Computed values

1. Sc impurity at the Σ9 (114)[1-10] symmetric tilt grain boundary in body-centered cubic Mo, one solute atom per 0.84 nm²: RPBE (remark: the same calculation in r2SCAN missed its lab check) segregation energy at the most stable site, relative to a substitutional site in bulk Mo (negative = favorable segregation) -1.31 eV